DFT results

Y₂PtGa (space group P2₁/m) by DFT (r2SCAN) -> B_0 85 GPa
CaMn2Cm2Ti2O12 (space group P1) by r2SCAN+U -> first-neighbor distance r(Ti–O) 1.85 Å, first-neighbor distance r(Mn–O) 1.88 Å, first-neighbor distance r(Ca–O) 2.34 Å, closest curium–oxygen separation 2.34 Å